Computed values

## V2RuB2 (space group Pmmn), (001) surface
RPBE results
remark: on (001), next to Ru
DFT-RPBE N2 dissociation barrier starting from the gas-phase molecule: 0.75 eV
RPBE energy barrier for N2 dissociation from the molecularly adsorbed state: 1.54 eV
DFT-RPBE transition state energy for dissociative chemisorption of N2: 0.75 eV
RPBE energy of N2 fragments coadsorbed on neighboring sites: 0.10 eV